Calculated properties

r2SCAN+rVV10 predicts that AsH3 on the bare nickel (111) surface (non-dissociative adsorption, θ = 1.20 nm⁻²) (remark: at best metastable, as a reacted form is lower in r2SCAN+rVV10) has a slab deformation energy of 0.04 eV, a ΔE_def of the adsorbate of 0.06 eV, an interaction energy between the distorted adsorbate and distorted surface of -1.21 eV, a change in nonlocal dispersion energy on adsorption of -0.26 eV, a zero-point energy change upon adsorption (ΔZPE) of 0.05 eV and a highest-frequency harmonic mode of the adsorbate of 2192 cm⁻¹.
r2SCAN+rVV10 predicts that MoF6 on clean hexagonal La2O3(0001) (non-dissociative adsorption, θ = 0.83 nm⁻²) (remark: partly dissociated, with a bond stretched by over 18%; at best metastable, as a reacted form is lower in r2SCAN+rVV10; a bond of the surface opens) has a slab deformation energy of 4.02 eV, a ΔE_def of the adsorbate of 4.68 eV, an interaction energy between the distorted adsorbate and distorted surface of -11.75 eV and a change in nonlocal dispersion energy on adsorption of -0.40 eV.
r2SCAN+rVV10 gives iPrOH adsorbed on hydroxylated β-Ga2O3(010), with 5.8 terminal OH and 5.8 bridging OH per nm² (non-dissociative adsorption, θ = 0.73 nm⁻²) a slab deformation energy of 0.37 eV, a ΔE_def of the adsorbate of 0.05 eV, an interaction energy between the distorted adsorbate and distorted surface of -1.61 eV and a change in nonlocal dispersion energy on adsorption of -0.36 eV.
r2SCAN+rVV10 gives hexafluorobutadiene adsorbed on Ge(100)-(2×1), with one Cl on each dimer atom (non-dissociative adsorption, θ = 0.78 nm⁻²) a slab deformation energy of 0.00 eV, a ΔE_def of the adsorbate of 0.00 eV, an interaction energy between the distorted adsorbate and distorted surface of -0.34 eV and a change in nonlocal dispersion energy on adsorption of -0.23 eV.
r2SCAN+rVV10 gives C2H4 on anatase TiO2(101) fluorinated to 5.2 nm⁻² terminal F plus 5.2 nm⁻² bridging F (non-dissociative adsorption, θ = 0.86 nm⁻²) a slab deformation energy of 0.01 eV, a ΔE_def of the adsorbate of 0.00 eV, an interaction energy between the distorted adsorbate and distorted surface of -0.24 eV, a change in nonlocal dispersion energy on adsorption of -0.14 eV, a zero-point energy change upon adsorption (ΔZPE) of 0.03 eV and a highest-frequency harmonic mode of the adsorbate of 3223 cm⁻¹.
r2SCAN+rVV10 predicts that O3 adsorbate on a GaN(10-10) slab whose top Ga each carry one F and whose top N each carry one H (non-dissociative adsorption, θ = 1.01 nm⁻²) has a slab deformation energy of 0.01 eV, a ΔE_def of the adsorbate of 0.00 eV, an interaction energy between the distorted adsorbate and distorted surface of -0.47 eV, a change in nonlocal dispersion energy on adsorption of -0.16 eV, a zero-point energy change upon adsorption (ΔZPE) of 0.03 eV and a highest-frequency harmonic mode of the adsorbate of 1244 cm⁻¹.
r2SCAN+rVV10 gives EtSH adsorbed on bare Si(111), with adatoms and rest atoms (2×2) (coverage 0.65 per nm², intact) (remark: at best metastable, as a reacted form is lower in r2SCAN+rVV10) a slab deformation energy of 0.06 eV, a ΔE_def of the adsorbate of 0.04 eV, an interaction energy between the distorted adsorbate and distorted surface of -0.88 eV and a change in nonlocal dispersion energy on adsorption of -0.21 eV.
r2SCAN+rVV10 predicts that N2H4 adsorbed on bare β-Si3N4(0001) (coverage 0.67 per nm², intact) (remark: the surface is metastable, as it has a lower form) has a slab deformation energy of 0.33 eV, a ΔE_def of the adsorbate of 0.21 eV, an interaction energy between the distorted adsorbate and distorted surface of -3.60 eV, a change in nonlocal dispersion energy on adsorption of -0.20 eV, a zero-point energy change upon adsorption (ΔZPE) of 0.10 eV and a highest-frequency harmonic mode of the adsorbate of 3498 cm⁻¹.